monoclinic ZrO2 in P21/c, Cl on O's site next to a vacancy of O, charge -2, spin 1/2, on the O site with 4 Zr at a mean 2.21 Å and the O site with 3 Zr at a mean 2.09 Å, about C1 symmetry, nucleus: Zr with 6 O at 2.06 to 2.26 Å, 3.47 Å from the atom with the most spin
functional: HSE06
remark: hardly checked against measurements for such a metal; the orbital term is left out, and may be large; the isotropic part lacks core polarization
Zr-91 spin-dipolar hyperfine constant A_dip (A∥ = A_iso + 2A_dip): -4.52 MHz